First-principles data

Formula, Symmetry, Case, Functional, Result
TaNi9Zn2, P4/mmm, "Ga substituting for Zn, 1 in 8", SOGGA, N(E) within ~0.4 eV of E_F 0.966 states/eV per atom; near-E_F spin polarization -26.39 %; cell spin magnetic moment 6.637 Bohr magnetons; max. atomic spin moment m_s 0.376 Bohr magnetons
SnSiTe3, No. 162, "sheet, 1-layer", r2SCAN+rVV10, mean distance to the closest neighbouring atom 2.583 Å; separation of the outermost nuclei along the surface normal 3.940 Å; length of lattice vector a 7.085 Å
InGa2AlP4, No. 6, "Zn incorporated on the In sublattice, 1 out of 4", HSE06, theoretical maximum gap around the Fermi energy 1.949 eV; theoretical energy gap between occupied and unoccupied states 0.000 eV
Sr3Mg3In8, Immm, "Y substituting for Sr (17-fold site), 11.1% Y", mBEEF, N(E) within ~0.4 eV of E_F 0.365 states/eV per atom